Simulation summary

With r2SCAN meta-GGA, we obtain for AlSiCN [P3m1, #156] ((11-20)-plane biaxial strain: -1.5%) a lattice parameter a of 3.060 Å, a length of lattice vector c of 4.944 Å, a theoretical density of 3.322 g/cm^3, an average nearest-neighbor distance of 1.829 Å, a minimum first-shell coordination distance d_min of Si of 1.793 Å and a largest Si–ligand distance in the first coordination shell of 1.862 Å.

With r2SCAN meta-GGA, we obtain for BaHfP2O8 [P-3m1] (+0.75% biaxial strain in the (0001) plane) a lattice parameter a of 5.303 Å, a length of lattice vector c of 7.476 Å, a theoretical density of 4.613 g/cm^3, an average nearest-neighbor distance of 1.692 Å, a minimum first-shell coordination distance d_min of P of 1.504 Å and a largest P–ligand distance in the first coordination shell of 1.547 Å.

Calculations on In3AsS3 [Cm, #8] with HSE06 hybrid DFT yield a lattice parameter a of 13.82 Å, a unit-cell parameter b of 4.084 Å, a length of lattice vector c of 7.167 Å, a theoretical density of 4.299 g/cm^3, an average nearest-neighbor distance of 2.471 Å and a lattice angle β of the conventional cell of 100.1 degrees.

With r2SCAN meta-GGA, we obtain for ScYC [P2/m, #10] a lattice parameter a of 5.987 Å, a unit-cell parameter b of 3.492 Å, a length of lattice vector c of 6.105 Å, a theoretical density of 3.946 g/cm^3, an average nearest-neighbor distance of 2.347 Å and a lattice angle β of the conventional cell of 105.9 degrees.

In the lab, unstrained LaNbO4 (monoclinic, C2/c) shows a density of 5.906 g/cm³ (powder, X-ray density, XRD unit cell). Calculations on LaNbO4 [I41/a] (+0.8% biaxial strain in the (001) plane) with r2SCAN meta-GGA yield a lattice parameter a of 5.450 Å, a length of lattice vector c of 11.54 Å, a theoretical density of 5.730 g/cm^3, an average nearest-neighbor distance of 1.976 Å, a minimum first-shell coordination distance d_min of Nb of 1.869 Å and a largest Nb–ligand distance in the first coordination shell of 1.869 Å.

With r2SCAN meta-GGA, we obtain for La3AgO6 [P2/m] a lattice parameter a of 3.979 Å, a unit-cell parameter b of 5.753 Å, a length of lattice vector c of 6.978 Å, a theoretical density of 6.653 g/cm^3, an average nearest-neighbor distance of 2.182 Å and a lattice angle β of the conventional cell of 104.2 degrees.

Measurements on ZnS (6H, P63mc) at ambient pressure find a = 3.82, c = 18.71 Å and a density of 4.099 g/cm³. Calculations on 6H-zinc sulphide [P63mc, #186] (pressurized to 1.5 GPa) with r2SCAN meta-GGA yield a lattice parameter a of 3.786 Å, a length of lattice vector c of 18.58 Å, a theoretical density of 4.210 g/cm^3, an average nearest-neighbor distance of 2.319 Å, a minimum first-shell coordination distance d_min of S of 2.319 Å and a largest S–ligand distance in the first coordination shell of 2.323 Å.

In the lab, Mg3BN3 (hexagonal, Mg3BN3(I), low-pressure phase, P63/mmc) shows a density of 2.4 g/cm³ (calculated from lattice parameters). Calculations on magnesium boron nitride [P4/mmm, #123] (ε_[001] = -1%, uniaxial) with r2SCAN meta-GGA yield a lattice parameter a of 3.082 Å, a length of lattice vector c of 7.768 Å, a theoretical density of 2.829 g/cm^3, an average nearest-neighbor distance of 1.742 Å, a minimum first-shell coordination distance d_min of B of 1.339 Å and a largest B–ligand distance in the first coordination shell of 1.339 Å.

Measurements on NiSi2 (Fm-3m) find a = 5.39 Å (fluorite) and a density of 4.828 g/cm³ (X-ray). With r2SCAN meta-GGA, we obtain for CaF2-type nickel disilicide a lattice parameter a of 5.384 Å, a theoretical density of 4.889 g/cm^3, an average nearest-neighbor distance of 2.331 Å, a minimum first-shell coordination distance d_min of Si of 2.331 Å and a largest Si–ligand distance in the first coordination shell of 2.331 Å.

In experiments on AlN (F-43m), a = 4.38 Å (zincblende). In experiments on AlN (P63mc), the density is 3.25 g/cm³ (ceramic). Calculations on aluminum nitride [F-43m, #216] with r2SCAN meta-GGA yield a lattice parameter a of 4.370 Å, a theoretical density of 3.262 g/cm^3, an average nearest-neighbor distance of 1.892 Å, a minimum first-shell coordination distance d_min of N of 1.892 Å and a largest N–ligand distance in the first coordination shell of 1.892 Å.

With r2SCAN meta-GGA, we obtain for ZnCaBa [P4/mmm, #123] a lattice parameter a of 3.928 Å, a length of lattice vector c of 14.26 Å, a theoretical density of 3.663 g/cm^3 and an average nearest-neighbor distance of 3.340 Å.

Calculations on MnFr2I2Cl4 [I4/mmm, #139] with r2SCAN meta-GGA yield a lattice parameter a of 8.099 Å, a length of lattice vector c of 9.555 Å, a theoretical density of 4.751 g/cm^3, an average nearest-neighbor distance of 2.720 Å, a minimum first-shell coordination distance d_min of Mn of 2.280 Å and a largest Mn–ligand distance in the first coordination shell of 2.280 Å.